Within LAK, RbLaHgBr₆ (space group #149) (at 1 GPa) is found to have a computed Eg^dir of 2.596 eV. Mg3HgSe4 (space group R-3m) was studied in LDA (VWN) (remark: doubtful: the gap is so narrow that the bands may be crossed or inverted), where its computed Eg^dir equals 0.480 eV. Within DFT-HSE06, SnSi₅ (space group #119) (+2.4% uniaxial strain along [110]) is found to have a computed Eg^dir of 0.816 eV. Within AM05, spinel ZnGa₂O₄ is found to have a computed Eg^dir of 2.721 eV. Within r2SCAN0, Si₂CGe (space group #122) (-2.25% biaxial strain in the (001) plane, other dimensions held) is found to have a computed Eg^dir of 2.071 eV. In experiments on unstrained PbSe (rocksalt, Fm-3m), the smallest direct gap is 0.29 eV (300 K, direct). rock salt PbSe (space group #225) (+4.5% shear strain between [110] and [001]) was studied in evGW@r2SCAN, where its computed Eg^dir equals 0.801 eV. LaLuSe₃ (space group #62) was studied in HSEsol, where its computed Eg^dir equals 2.757 eV. As measured, unstrained SiC (3C, F-43m) has a smallest direct gap of 6.0 eV (298 K). 3C-SiC (space group #216) (+3% biaxial strain in the (111) plane) was studied in HISS, where its computed Eg^dir equals 6.114 eV. Within HSEsol+SOC, ordered In₀.₇₅Al₀.₂₅P₀.₅As₀.₅ (space group #5) is found to have a computed Eg^dir of 1.456 eV. Within GW (G0W0@r2SCAN), ordered Cs₀.₅Rb₂.₅AuBr₂ (space group #12) (-1.5% biaxial strain in the (001) plane) is found to have a computed Eg^dir of 5.515 eV. Within HSE06+D3(BJ), Hf₂PtS₅Se (space group #156) (-1% uniaxial strain along [1-100]) is found to have a computed Eg^dir of 2.020 eV, a strain energy of 1.028 meV atom⁻¹ and a longitudinal stress in uniaxial tension (+) or compression (−) of -1.624 GPa. Sc2InAl2N5 (space group R3m) was studied in r2SCAN0, where its computed Eg^dir equals 3.898 eV.